First-principles data

Crystal	System	Functional	Minimum Si–Rh separation [Å]	q_Bader(Si solute) [e]	Increase in normal expansion over the pure, solute-free grain boundary [Å]
Si at the symmetric Σ9 (221)[1-10] tilt GB in Rh (fcc)	substituting for Rh, 1.15 solute atoms per nm²	DFT (r2SCAN)	2.35	0.90	-0.05